DFT results

According to LAK on r²SCAN geometries, 3C-SiC (F-43m) containing 1.8×10²¹ cm⁻³ of substitutional Te_Si (3.7% of the Si sublattice) (neutral dopants in a periodic supercell, lattice constants fixed at the undoped r2SCAN values, -43m site symmetry, without SOC) (remark: not checked against measurements) has a calculated Eg (undoped host) of 2.132 eV. According to DFT (r2SCAN), 3C-SiC (F-43m) containing 1.8×10²¹ cm⁻³ of substitutional Sn_Si (3.7% of the Si sublattice) (periodically repeated neutral dopants, lattice constants fixed at the undoped r2SCAN values, no SOC) (remark: not checked against measurements) has a calculated Eg (undoped host) of 1.720 eV and a calculated lowest unoccupied minus highest occupied band energy in the doped supercell over the k-point set of 1.677 eV. According to LAK on r²SCAN geometries, SiGe (space group F-43m) doped with 2.2×10²⁰ cm⁻³ B occupying 0.926% of the Ge sublattice (ordered alloy, neutral dopants in a periodic supercell, undoped r2SCAN lattice parameters, without SOC) (remark: not checked against measurements) has a calculated Eg (undoped host) of 1.112 eV. According to HSE06 on r²SCAN geometries, 4H-SiC (P63mc) doped with indium to 1.0×10²¹ cm⁻³ (2.08% of the silicon sites) (neutral dopant in a periodic supercell, hexagonal site with 4 C neighbors, undoped r2SCAN lattice parameters, 3m site symmetry, without SOC) (remark: not checked against measurements) has a calculated Eg (undoped host) of 3.136 eV. At the LAK on r²SCAN geometries level, Si3Ge (P-4m2) containing 1.5×10²¹ Ga atoms/cm³ in place of 4.17% of the Si atoms (ordered alloy, periodic array of neutral dopants, site beside 2 Si and 2 Ge, at the undoped r2SCAN lattice, site symmetry mm2, no spin-orbit coupling) (remark: not checked against measurements) shows a calculated Eg (undoped host) of 0.929 eV. At the LAK on r²SCAN geometries level, Si (Fd-3m) with Ga on 3.12% of the Si sites (1.5×10²¹ cm⁻³) (periodic array of neutral dopants, at the undoped r2SCAN lattice, no spin-orbit coupling) (remark: not checked against measurements) shows a calculated Eg (undoped host) of 1.137 eV. According to TASK on r²SCAN geometries, InAs (space group F-43m) doped with 2.8×10²⁰ cm⁻³ Be occupying 1.56% of the In sublattice (periodically arranged neutral impurities, cell dimensions from r2SCAN+rVV10 for the undoped crystal, no spin-orbit interaction) (remark: not checked against measurements) has a calculated Eg (undoped host) of 0.655 eV. According to HSE06 on r²SCAN geometries, 4H-SiC (P63mc) doped with tin to 1.0×10²¹ cm⁻³ (2.08% of the silicon sites) (neutral dopant in a periodic supercell, hexagonal site with 4 C neighbors, undoped r2SCAN lattice parameters, 3m site symmetry, without SOC) (remark: not checked against measurements) has a calculated Eg (undoped host) of 3.136 eV. At the DFT (r2SCAN) level, heavily scandium-doped ZnO (P63mc, 6.25% of the zinc replaced, 2.6×10²¹ dopant atoms/cm³) (periodically repeated neutral dopants, lattice constants fixed at the undoped r2SCAN values, no SOC) (remark: not checked against measurements) shows a calculated Eg (undoped host) of 1.232 eV. According to TASK on r²SCAN geometries, Al-doped InAs (F-43m, 6.25% of In sites substituted, 1.1×10²¹ cm⁻³) (periodically arranged neutral impurities, cell dimensions from r2SCAN+rVV10 for the undoped crystal, no spin-orbit interaction) (remark: not checked against measurements) has a calculated Eg (undoped host) of 0.654 eV and a calculated lowest unoccupied minus highest occupied band energy in the doped supercell over the k-point set of 0.742 eV. At the HSE06 on r²SCAN geometries level, the β polymorph of Ga2O3 (C2/m) with 9.5×10²⁰ fluorine atoms per cm³ in place of 1.67% of its oxygen atoms (charge-neutral periodic doping, site bonded to 3 gallium atoms (1 tetrahedral), cell fixed to the undoped r2SCAN lattice, dopant site symmetry m, no spin-orbit interaction) (remark: not checked against measurements) shows a calculated Eg (undoped host) of 4.151 eV. At the HSE06 on r²SCAN geometries level, 4H-SiC (P63mc) doped with bismuth to 3.0×10²¹ cm⁻³ (6.25% of the silicon sites) (periodic supercell, dopant charge state q = 0, k site next to 4 C, undoped r2SCAN cell parameters, site point group 3m, SOC not included) (remark: not checked against measurements) shows a calculated Eg (undoped host) of 3.137 eV.